1. Mn13PbS13Se (space group P1): HSE06 formation energy -1.09 eV atom⁻¹
2. CaGaOSb (space group R3m): r2SCAN+rVV10 formation energy -1.62 eV atom⁻¹
3. Zr2CuAu3In2 (space group P-4m2): HSE06 formation energy -0.45 eV atom⁻¹
4. ReB2 (space group R-3m): r²SCAN formation energy -0.38 eV atom⁻¹
5. NiSe (space group Cmcm): r²SCAN formation energy -0.25 eV atom⁻¹; vs experimental value: NiSe (phase not stated): formation enthalpy = -14.1 kcal/mol (298 K)
6. C2O2Ti3Zn (space group P-3m1): r²SCAN formation energy -1.64 eV atom⁻¹
7. europium molybdate (space group C2/c): r2SCAN+U formation energy -2.42 eV atom⁻¹
8. B2BiTa2 (space group Pmmn): r²SCAN formation energy -0.49 eV atom⁻¹
9. As2LiMn2Rb (space group P4/nmm): r²SCAN formation energy -0.68 eV atom⁻¹
10. Bi3La2Pt5 (space group Ibam): r²SCAN formation energy -0.69 eV atom⁻¹
11. cadmium silicon phosphide (space group Pna2_1): r2SCAN+rVV10 formation energy -0.28 eV atom⁻¹; vs experimental value: CdSiP2 (I-42d): formation enthalpy = -108.8 kJ/mol
12. Hf24O64Si7Th (space group P-42m): r²SCAN formation energy -3.60 eV atom⁻¹
13. CaK4S6Si2 (space group C2): HSE06 formation energy -1.36 eV atom⁻¹
14. InN11P6 (space group C2/m): r2SCAN+rVV10 formation energy -0.55 eV atom⁻¹
15. Ta4Nb4InSe3 (space group P4mm): optB88-vdW formation energy -0.35 eV atom⁻¹
16. Al2BaC2 (space group Amm2): r²SCAN formation energy -0.17 eV atom⁻¹